Simulation summary

When Al7As4Sb3 in R3m (-4.5% biaxial strain in the (0001) plane) is calculated with PBE, the cell volume per atom is 24.6 Å³ per atom.
When Si5CGe4 in R3m (+3% uniaxial strain along [1-100]) is calculated with PBEsol, the cell volume per atom is 19.3 Å³ per atom.
When Sc7AlN8 in Fmm2 is calculated with r2SCAN, the crystal density is 3.635 g/cm³, the average nearest-neighbor distance ⟨d<sub>NN</sub>⟩ is 2.069 angstrom, the length of lattice vector a is 7.321 angstrom, the lattice parameter b is 8.932 angstrom, the c is 12.68 angstrom and the mean Sc-site bond distance (CN = 4) is 2.155 angstrom.
When LiNb<sub>2</sub>O<sub>6</sub>Rb in R32 (at the lattice parameters of KLiNb<sub>2</sub>O<sub>6</sub>) is calculated with HSE06@PBE, the theoretical E<sub>g</sub> (direct) is 3.730 eV.
When Co<sub>2</sub>CrFeN<sub>4</sub> in Cm is calculated with r2SCAN, the cell volume per atom is 9.6 Å³ per atom.
We ran PBEsol on HfZrO4 in P21/m (on the lattice of HfTiO4) and found that its average nearest-neighbor distance ⟨d<sub>NN</sub>⟩ is 1.964 angstrom and its mean Zr-site bond distance (CN = 5) is 2.021 angstrom.
When AsNb<sub>4</sub>P<sub>5</sub>Ta<sub>2</sub> in Cm is calculated with TPSS, the cell volume per atom is 16.1 Å³ per atom.
When RuAl2 in Fddd (+2% uniaxial strain along [100]) is calculated with AM05, the cell volume per atom is 13.8 Å³ per atom.
We ran PBE on CoMo in P4/mmm and found that its DOS within ~0.2 eV of E<sub>F</sub> is 0.883 states/eV per atom, its spin polarisation of the electronic states near the Fermi level is -33.41 % and its max. atomic spin moment m<sub>s</sub> is 1.850 μ_B.
We ran r2SCAN on O<sub>10</sub>Ta<sub>3</sub>V in Amm2 (+1.6% equibiaxial strain in (001)) (remark: doubtful) and found that its conduction-band effective mass is 1.47 m₀.
When CoIn<sub>9</sub>KNi in P-6m2 is calculated with PBEsol, the cell volume per atom is 23.0 Å³ per atom.
When HfO<sub>8</sub>Ti<sub>2</sub>V in Pmmm is calculated with PBE, the d<sub>max</sub> from Ti to its first coordination shell is 2.052 angstrom.
When LaNaO<sub>6</sub>Zr<sub>2</sub> in Pmma (+3.6% equibiaxial strain in (010)) is calculated with r2SCAN (remark: doubtful), the orientationally averaged effective hole mass (harmonic average) is 4.618 m₀.
When C<sub>5</sub>Ti<sub>4</sub>W in R-3m is calculated with GFN1-xTB (tight binding), the cell volume per atom is 9.5 Å³ per atom.
We ran r2SCAN on MoTi in Cmmm and found that its DOS within ~0.2 eV of E<sub>F</sub> is 1.121 states/eV per atom and its mean Fermi velocity ⟨v<sub>F</sub>⟩ is 4.603 10⁵ m/s.
When AsGa<sub>2</sub>In<sub>2</sub>Sb<sub>3</sub> in Cm is calculated with PBEsol, the lowest zone-centre optic mode frequency (negative when imaginary) is 35.95 cm^-1.
We ran r2SCAN on ordered Hf<sub>0.6</sub>Zr<sub>0.4</sub>N in Immm (-2% equibiaxial strain in (100)) and found that its theoretical band gap is 0.00 eV.
When TiSiC2 in P-4m2 is calculated with SevenNet-0 (machine-learned potential) (remark: without LO-TO splitting), the maximum zone-center phonon frequency (no LO-TO splitting) is 675 cm^-1.
We ran LDA on Mo<sub>2</sub>Ni<sub>9</sub>Ti in R3m (remark: doubtful: it includes the strain energy of another functional's geometry) and found that its enthalpy of formation is -0.21 eV atom⁻¹.
We ran PET-OMAD-S (machine-learned potential) on ordered In<sub>0.5</sub>Ga<sub>0.5</sub>As in P3m1 (at the lattice parameters of InGaSb<sub>2</sub>) and found that its elastic tensor component C<sub>44</sub> is 21.41 GPa.
We ran LDA on a sheet of MoReS4 (+1% biaxial strain in its plane) and found that its work function φ is 4.70 eV.
When RuCu2Al6 in I4/mmm (at 1.5 GPa) is calculated with r2SCAN, the DOS within ~0.2 eV of E<sub>F</sub> is 0.405 states/eV per atom.
We ran HSE06@PBE on CuPt-ordered Ga<sub>0.5</sub>Al<sub>0.5</sub>As (+2% equibiaxial strain in (0001)) and found that its theoretical band gap is 0.92 eV.
When ordered Cd<sub>0.5</sub>Mg<sub>0.5</sub>S in P3m1 is calculated with PET-OMat-S (machine-learned potential), the enthalpy of formation is -1.03 eV atom⁻¹.